Q: What does r2SCAN with HSE06 band edges give for Ga on Zn's site in CuZnGaSe3 (Cm)?
A: The E(0/+1) - E_VBM is 1.18 eV and the E_CBM - E(0/+1) is 0.01 eV.

Q: What does r2SCAN with HSE06 band edges give for zinc on the yttrium site in Y2ZnS4 (Pnma) (Wyckoff position 4a at (0, 0, 0), chemical potentials most favourable to the defect)?
A: The ΔE_f(q = +3) with the Fermi energy at the VBM is 0.18 eV, the ΔE_f(q = +2) with the Fermi energy at the VBM is 0.86 eV, the ΔE_f(q = +1) with the Fermi energy at the VBM is 1.55 eV, the ΔE_f(q = 0) with the Fermi energy at the VBM is 1.93 eV and the ΔE_f(q = -1) with the Fermi energy at the VBM is 2.65 eV.

Q: What does HSE06 give for the complex formed by a gallium vacancy and magnesium incorporated on the gallium sublattice in gallium mononitride (remark: Mg_Ga–v_Ga(+2) can rearrange into a lower defect; the host may rearrange around Mg_Ga–v_Ga(+2); Mg_Ga–v_Ga can rearrange into a lower defect; shallow levels aren't counted)?
A: The upper limit of the stable charge-state range is 2 e.

Task: estimate the r²SCAN result for diffusion of interstitial phosphorus in 4H-carborundum (-1 charge state).
Answer: energy barrier for migration within the (0 0 1) plane 1.35 eV and upper bound to the energy barrier for migration in three dimensions 1.98 eV

Task: estimate the r2SCAN+rVV10 with HSE06 band edges result for Si on Al's site in GaAlSb2 (P-4m2) (in the growth that favours it most).
Answer: midgap formation energy 0.69 eV

Task: estimate the r²SCAN result for the (201) surface of cubic Y2O3 (Ia-3) (ending in O over Y, YO2, 2 O and O, from the bulk band edges).
Answer: E_vac − E_CBM 1.4 eV
When Y2O3 (Ia-3) is measured, the electron affinity is 1.84 eV.

Q: What does r²SCAN give for the (11-20) surface plane of potassium hexahydroxyplumbate (R-3) (terminated by half a layer of H, with O, half a layer of H and O beneath)?
A: The surface formation energy is 0.3 J/m2.

Task: estimate the r²SCAN result for the (011) surface of La2Sc2O5 (Imma) (ending in half a plane of Sc over O).
Answer: surface formation energy 1.4 J/m2